Calculations on Sb on Sn's site next to Zn on Sn's site in rutile SnO2 [P42/mnm] (charge 0, spin 1/2, about Cs symmetry, nucleus: Sb with 6 O at 1.94 to 2.03 Å, part of the defect, 4.99 Å from the atom with the most spin) with HSE yield a ¹²¹Sb NQCC of -70.9 MHz, an EFG asymmetry parameter η of 0.80 and an atomic spin population (Voronoi partitioning) of 0.000 electrons.

With HSE, we obtain for an antimony-for-nitrogen substitution (Sb_N) in wurtzite aluminum nitride [P63mc] (charge +3, spin 3/2, about C3v symmetry, nucleus: Sb with 4 Al at 2.54 to 2.55 Å, part of the defect and with the most spin) (remark: the ground state is unsure) a ¹²¹Sb NQCC of 81.9 MHz, an EFG asymmetry parameter η of 0.00, an atomic spin population (Voronoi partitioning) of 1.325 electrons, a s-orbital spin population in the atom's PAW sphere of 0.025 electrons, a l = 1 component of the spin population in the atom's PAW sphere of 0.990 electrons and a d contribution to the site's PAW-sphere spin magnetisation of 0.011 electrons.

Calculations on an antimony–gold defect pair (Sb_Si–Au_Si) in diamond cubic silicon (charge 0, spin 1, about C3v symmetry, nucleus: Sb with 3 Si at 2.52 to 2.53 Å and 1 Au at 2.62 Å, part of the defect, 2.62 Å from the atom with the most spin) with PBEsol on HSE06 geometries (remark: the ground state is unsure) yield a ¹²¹Sb NQCC of 255 MHz and an atomic spin population (Voronoi partitioning) of 0.020 electrons.